Computed values

crystal & system & theory & remark & E$_{ads}$ − E$_{ads}$(clean surface), positive if weaker [eV] \\
\hline
Mo(CH2CHCH2)Cp(CO)2 adsorbed on Mo(321) precovered with 1.8 CH2CHCH2 per nm² & supercell area of 1.67 nm² & optB88-vdW//rev-vdW-DF2 & the same calculation in rev-vdW-DF2 missed its lab check on clean surfaces; the layer rearranges into a higher form than its reference, and a lower one may exist; an adsorbate's ring lies on the surface, and has nearly left its metal; an adsorbed state may be short-lived; the search may have missed a lower arrangement of the layer & 0.51 \\
atomic I adsorbed on Ru(0001) precovered with 1.3 cod per nm² & 1.59 nm² cell, cod: 1,5-cyclooctadiene & r2SCAN+rVV10//rev-vdW-DF2 & the same calculation in rev-vdW-DF2 missed its lab check on clean surfaces; the clean surface's cell may differ in width & 0.07 \\
NH3 adsorbed on Ir(111) precovered with 2.5 Me-amd per nm² & 1.61 nm² cell, Me-amd: N,N'-dimethylacetamidinate & optB88-vdW//rev-vdW-DF2 & the same calculation in rev-vdW-DF2 missed its lab check on clean surfaces; the clean surface's cell may differ in width & 0.45 \\
H$_2$O* on hfac-precovered Rh(111) (1.3 hfac/nm²) & 1.57 nm² cell, hfac: hexafluoroacetylacetonate & r2SCAN+rVV10//rev-vdW-DF2 & the same calculation in rev-vdW-DF2 missed its lab check on clean surfaces; the slab's lower magnetic state isn't used; the clean surface's cell may differ in width & -0.58 \\